{"compound": "tetragonal LaCuAsF", "space_group": "#129", "method": "DFT (r2SCAN)", "electrons per atom (filled shells, As 4s)": 1.5, "band centre from the Fermi level (filled shells, As 4s) [eV]": -11.54, "electrons per atom (filled shells, As 4p)": 4.0, "band centre from the Fermi level (filled shells, As 4p) [eV]": -3.43, "electrons per atom (filled shells, F 2p)": 5.5, "band centre from the Fermi level (filled shells, F 2p) [eV]": -7.56}
{"compound": "Sr4Ag2Au5", "space_group": "P2/m", "method": "DFT (r2SCAN)", "states at the Fermi level [per eV per atom]": 0.32}
{"compound": "hexagonal Li₄Ba", "space_group": "#194", "method": "DFT (r2SCAN)", "resistivity times mean free path along worst axis [×10⁻¹⁶ Ω m²]": 31.7}
{"compound": "orthorhombic Y₂Ag₄Zn₃", "space_group": "#69", "method": "DFT (r2SCAN)", "remark": "elastically unstable", "elastic constant (C11) [GPa]": 157, "elastic constant (C12) [GPa]": 57.1, "elastic constant (C13) [GPa]": 49.9, "elastic constant (C22) [GPa]": 155, "elastic constant (C23) [GPa]": 65.7, "elastic constant (C33) [GPa]": 155}
{"compound": "Th6AsSe2S3", "space_group": "C2/m", "method": "DFT (r2SCAN)", "nearest neighbours (Th–S) [Å]": 2.85, "nearest neighbours (Th–As) [Å]": 2.97, "nearest neighbours (Th–Se) [Å]": 3.00}
{"compound": "trigonal ordered K₁.₅Na₀.₅FeO₄", "space_group": "#164", "method": "r2SCAN+U", "bulk modulus [GPa]": 35}
{"compound": "triclinic C₁₀H₁₀N₅O₆V", "space_group": "#2", "method": "r2SCAN+rVV10", "mean Bader basin volume (V) [Å³]": 6.8, "mean Bader basin volume (C) [Å³]": 8.6, "mean Bader basin volume (O) [Å³]": 17.0, "mean Bader basin volume (N) [Å³]": 14.8, "mean Bader basin volume (H) [Å³]": 4.5}
{"compound": "Au3InSb2", "space_group": "I4/mmm", "method": "DFT (r2SCAN)", "nearest neighbours (Au–Sb) [Å]": 2.74, "nearest neighbours (Au–In) [Å]": 2.81}